DFT results

According to HSE06 on r2SCAN+rVV10 geometries, Si-doped 180° (100) domain wall (Si on the Zr site) in the polar orthorhombic Pca2_1 phase of ZrO2 (with the tetragonal pattern reversed and the polar layers in register, charge 0, defect at (0, 0, 0) of the non-polar parent's cell, one defect per 51 Å² of wall, wall moving with oxygen crossing the cation plane) (remark: not checked against measurements) has a barrier for the same area of wall without the defect of 0.079 eV.
At the r2SCAN+rVV10 level, C-doped 180° (010) domain wall (C on the O site) in the polar orthorhombic Pca2_1 phase of Hf0.5Zr0.5O2 (for a defect in the -2 charge state on the 3-fold oxygen site at (0.25, 0.75, 0.25) of the nonpolar parent cell, one per 53 Å² of wall, cation layers alternating along c, tetragonal distortion inverted, polar layers in registry, Pbca-like wall advancing as O moves through the cation plane) (remark: not checked against measurements) shows a barrier for the same area of wall without the defect of 0.743 eV.
According to PBEsol on r2SCAN+rVV10 geometries, wurtzite AlN with Sc on an Al site paired with a vacant N site at the 180° domain wall on (21-30) (IDB*-type boundary kinked every 2½ cells, advancing by displacement of its kinks, defect in the +1 charge state occupying (0.333, 0.667, 0) and (0.333, 0.667, 0.5) of the non-polar parent structure's cell, 82 Å² of wall per defect) (remark: not checked against measurements) has a barrier for the same area of wall without the defect of 0.940 eV.
At the HSE06 on r2SCAN+rVV10 geometries level, an Al_Hf + V_O complex at the (100)-plane 180° domain wall in Pca2₁ orthorhombic Hf0.5Zr0.5O2 (with the tetragonal pattern reversed and the polar layers in register, cations ordered in planes that alternate along c, charge +1, defect at (0, 0, 0) and (-0.25, -0.25, 0.25) of the non-polar parent's cell, 3-fold O site, one defect per 51 Å² of wall, wall moving with oxygen crossing the cation plane) (remark: not checked against measurements) shows a barrier for the same area of wall without the defect of 0.106 eV.
At the PBEsol on r2SCAN+rVV10 geometries level, Zr in place of Hf at the 180° domain wall on (010) in polar orthorhombic (Pca21) Hf0.5Zr0.5O2 (with the tetragonal pattern kept and the polar layers in register, cations ordered in planes that alternate along c, at -2% biaxial strain across the polar axis, charge 0, defect at (0, 0, 0) of the non-polar parent's cell, one defect per 53 Å² of wall, wall moving with oxygen staying in its cation tetrahedron) (remark: not checked against measurements) shows a barrier for the same area of wall without the defect of 0.130 eV.
At the r2SCAN+rVV10 level, a vacancy on the O sublattice at the 180° ferroelectric domain wall on (100) in polar orthorhombic (Pca2₁) HfO2 (tetragonal order parameter of equal sign on both sides, polar layers in registry, charge q = +2, defect at (0.25, 0.25, 0.25) referred to the nonpolar parent cell, O site (CN 4), 51 Å² of wall per defect, wall moves by O shifting within its tetrahedral cation cage) (remark: not checked against measurements; depends on the cell's width) shows a barrier for the same area of wall without the defect of 0.308 eV.
At the PBEsol on r2SCAN+rVV10 geometries level, O_N at the 180° domain wall parallel to (11-20) in hexagonal wurtzite AlN (armchair inversion domain boundary, defect charge state +1, one defect per 107 Å² of wall area, wall kept planar as it moves) (remark: not checked against measurements) shows a barrier for the same area of wall without the defect of 1.873 eV.
According to r2SCAN+rVV10, Sn_Al at the 180° domain wall parallel to (10-10) in hexagonal wurtzite AlN (zigzag IDB*, defect charge +1 e, 1 defect/93 Å² of domain wall, wall constrained to stay flat while moving) (remark: not checked against measurements) has a barrier for the same area of wall without the defect of 3.109 eV.
According to LDA on r2SCAN+rVV10 geometries, Y in place of Hf paired with a vacancy of O at the 180° domain wall on (010) in polar orthorhombic (Pca21) Hf0.5Zr0.5O2 (with the tetragonal pattern reversed and the polar layers in register, which is locally Pbca, cations ordered in planes that alternate along c, charge +1, defect at (0, 0, 0) and (0.25, -0.25, -0.25) of the non-polar parent's cell, 3-fold O site, one defect per 53 Å² of wall, wall moving with oxygen crossing the cation plane) (remark: not checked against measurements) has a barrier for the same area of wall without the defect of 0.766 eV.
At the r2SCAN+rVV10 level, Sc in place of Al paired with O in place of N at the 180° domain wall on (11-20) in wurtzite AlN (the armchair inversion boundary, charge +1, defect at (0.333, 0.667, 0) and (-0.333, 0.333, 0) of the non-polar parent's cell, one defect per 107 Å² of wall, wall moving held flat) (remark: not checked against measurements) shows a barrier for the same area of wall without the defect of 2.042 eV.
At the HSE06 on r2SCAN+rVV10 geometries level, N in place of O at the 180° domain wall on (100) in polar orthorhombic (Pca21) Hf0.5Zr0.5O2 (with the tetragonal pattern kept and the polar layers in register, cations ordered in planes that alternate along c, charge -1, defect at (0.25, 0.75, 0.25) of the non-polar parent's cell, 3-fold O site, one defect per 51 Å² of wall, wall moving with oxygen staying in its cation tetrahedron) (remark: not checked against measurements; depends on the cell's width) shows a barrier for the same area of wall without the defect of 0.297 eV.
According to r2SCAN+rVV10, the Al_Hf defect at the head-to-tail 90° (011) domain wall in Pca21 HfO2 (twin wall (a,b,c) → (a,c,b), defect of charge -1 at fractional coordinates (0.5, 0.5, 0) of the nonpolar parent phase, one per 74 Å² of wall, no oxygen leaves its cation tetrahedron as the wall moves) (remark: not checked against measurements) has a barrier for the same area of wall without the defect of 0.069 eV.
At the LDA on r2SCAN+rVV10 geometries level, the La_Hf–V_O defect pair at a 90° head-to-tail domain wall on the (011) plane of ferroelectric HfO2 (Pca21) (a twin that exchanges b and c, by the operation (a,c,b), charge +1, defect at (0, 0, 0) and (0.25, -0.25, -0.25) of the non-polar parent's cell, 3-fold O site, one defect per 74 Å² of wall, wall moving with oxygen staying in its cation tetrahedron) (remark: not checked against measurements) shows a barrier for the same area of wall without the defect of 0.088 eV.
According to PBEsol on r2SCAN+rVV10 geometries, Ta_Al at the 180° domain wall parallel to (21-30) in hexagonal wurtzite AlN (an IDB* broken by a kink at every 2.5 cells, which steps forward by shifting these kinks along, carrying one defect of charge +2 on every 82 Å² of wall) (remark: not checked against measurements) has a barrier for the same area of wall without the defect of 0.940 eV.
At the PBEsol on r2SCAN+rVV10 geometries level, Nb in place of Li at the 180° domain wall on (11-20) in R3c LiTaO3 (the Y wall, charge +4, defect at (0.25, 0.25, 0.25) of the non-polar parent's rhombohedral cell, one defect per 81 Å² of wall) (remark: not checked against measurements) shows a barrier for the same area of wall without the defect of 0.105 eV.
At the PBEsol on r2SCAN+rVV10 geometries level, Sr-doped 180° (010) domain wall (Sr on the Hf site) in the polar orthorhombic Pca2_1 phase of HfO2 (Pbca-like wall, tetragonal mode reversed, polar layers in registry, charge state -2, defect at (0, 0, 0) in the nonpolar parent cell, one defect per 106 Å² of wall, wall motion with O passing through the cation plane) (remark: not checked against measurements) shows a barrier for the same area of wall without the defect of 1.488 eV.
According to r2SCAN+rVV10, C_N at the 180° domain wall parallel to (21-30) in hexagonal wurtzite AlN (an IDB* broken by a kink at every 2.5 cells, which steps forward by shifting these kinks along, carrying one defect of charge -1 on every 82 Å² of wall) (remark: not checked against measurements) has a barrier for the same area of wall without the defect of 1.025 eV.
At the PBEsol on r2SCAN+rVV10 geometries level, Y in place of Hf paired with a vacancy of O at the head-to-tail 90° domain wall on (011) in polar orthorhombic (Pca21) HfO2 (a twin that exchanges b and c, by the operation (a,c,b), charge +1, defect at (0, 0, 0) and (0.25, -0.25, -0.25) of the non-polar parent's cell, 3-fold O site, one defect per 74 Å² of wall, wall moving with oxygen staying in its cation tetrahedron) (remark: not checked against measurements) shows a barrier for the same area of wall without the defect of 0.079 eV.
According to HSE06 on r2SCAN+rVV10 geometries, Sc_Ga–O_N pair at the 180° (21-30) domain wall in wurtzite GaN (IDB*-type boundary kinked every 2½ cells, advancing by displacement of its kinks, defect in the +1 charge state occupying (0.333, 0.667, 0) and (0.333, 0.667, -0.5) of the non-polar parent structure's cell, 87 Å² of wall per defect) (remark: not checked against measurements) has a barrier for the same area of wall without the defect of 1.137 eV.
At the LDA on r2SCAN+rVV10 geometries level, a nitrogen vacancy located in the (10-10) 180° domain wall of wurtzite-structure AlN (zigzag wall with the IDB* structure, biaxial strain ⊥ c = -2%, q = +1, wall area 92 Å²/defect, wall planarity enforced during motion) (remark: not checked against measurements) shows a barrier for the same area of wall without the defect of 3.702 eV.
At the LDA on r2SCAN+rVV10 geometries level, a proton bound to O at the 180° domain wall on (100) in tetragonal BaTiO3 (with a and b clamped to SrTiO3, charge +1, defect at (0.5, 0, 0.5) of the non-polar parent's cell, one defect per 65 Å² of wall, wall moving held flat) (remark: not checked against measurements; may not be converged with the cell's length) shows a barrier for the same area of wall without the defect of 0.350 eV.
At the r2SCAN+rVV10 level, O-bound H⁺ at the 180° DW on (110) in o-Hf0.5Zr0.5O2 (Pca2_1) (with the tetragonal pattern reversed and the polar layers in register, cations ordered in planes that alternate along c, charge +1, defect at (0.25, 0.25, 0.25) of the non-polar parent's cell, 4-fold O site, one defect per 74 Å² of wall, wall moving with oxygen crossing the cation plane) (remark: not checked against measurements; depends on the cell's width) shows a barrier for the same area of wall without the defect of 0.245 eV.
At the HSE06 on r2SCAN+rVV10 geometries level, Gd-doped 180° (100) domain wall (Gd on the Hf site) in the polar orthorhombic Pca2_1 phase of HfO2 (tetragonal order parameter of equal sign on both sides, polar layers in registry, charge q = -1, defect at (0, 0, 0) referred to the nonpolar parent cell, 51 Å² of wall per defect, wall moves by O shifting within its tetrahedral cation cage) (remark: not checked against measurements; depends on the cell's width) shows a barrier for the same area of wall without the defect of 0.337 eV.
According to LDA on r2SCAN+rVV10 geometries, an La_Hf + V_O complex at the (010)-plane 180° domain wall in Pca2₁ orthorhombic Hf0.5Zr0.5O2 (one defect pair of net charge +1 per 53 Å² of wall, located at (0, 0, 0) and (0.25, -0.25, 0.25) of the non-polar parent cell, 3-coordinate oxygen site, cation species alternating plane by plane along c, tetragonal pattern conserved, polar layers in registry, oxygen remaining in its tetrahedral cation cage during wall motion) (remark: not checked against measurements) has a barrier for the same area of wall without the defect of 0.080 eV.